Task: estimate the optB86b-vdW on r2SCAN geometries result for substitutional Zr on the W site in trigonal tungsten carbide (W₂C) (P3̄1m, no. 162) (remark: not checked against measurements).
Answer: solution energy (against bulk Zr and bulk W) -1.28 eV

Task: estimate the RPBE on r2SCAN geometries result for Ca on Al's site in CuAl2 (I4/mcm) (remark: not checked against measurements).
Answer: solution energy (against bulk Ca and bulk Al) 0.21 eV

Task: estimate the PBEsol on r2SCAN geometries result for Cr on Mo's site in MoSi2 (I4/mmm) (rich limits set by the pure elements or spontaneous vacancies, ignoring other compounds) (remark: not checked against measurements; may not be converged with the cell's size).
Answer: solution energy (Mo-rich, Cr from bulk Cr) 0.63 eV and solution energy (Si-rich, Cr from bulk Cr) -1.18 eV

Q: What does r2SCAN give for substitutional vanadium on the Rh site in orthorhombic rhodium silicide (RhSi) (Pnma, no. 62) (Δμ_i ≤ 0 and vacancy E_f ≥ 0 as the only bounds on the rich limits, no limits from other compounds) (remark: not checked against measurements)?
A: The solution energy (Rh-rich, V from bulk V) is 1.35 eV and the solution energy (Si-rich, V from bulk V) is -0.34 eV.